crystal; system; theory; remark; anharmonic wavenumber ν̃_anh (Morse approximation) [cm⁻¹]
α-cristobalite SiO₂(101) with a single-silanol density of 4.9 nm⁻²; band of the O-H stretch of hydrogen-bonded OH bonded to Si (one mode per cell) at the reacting site after the step O-H* + Ir(EtCp)(cod) → O-Ir(cod)* + EtCpH (cod = 1,5-cyclooctadiene), cell area 1.6 nm²; r2SCAN+rVV10; "such values missed their lab check in r2SCAN+rVV10; the product may have lower forms; rough for a hydrogen-bonded group"; 3298